Simulation summary

Crystal & Case & Method & Remark & Energy cost of dividing into two surface-bound clusters with 3 and 2 atoms [eV] \\
\hline
Ni_5 on bare wz-ZnO(10-10) & most stable configuration found, no reaction with the surface & GGA-PBEsol & the same calculation in r2SCAN+rVV10 missed its lab check; rests on an intact structure that is metastable against reacting with the surface & 1.67 \\
a 5-atom Nb cluster on monolayer MoSe2 & lowest form found, unreacted with the surface & GGA-PBEsol & the same calculation in r2SCAN+rVV10 missed its lab check; rests on an intact structure that is metastable against reacting with the surface; the program warned about an electronic state & 4.08 \\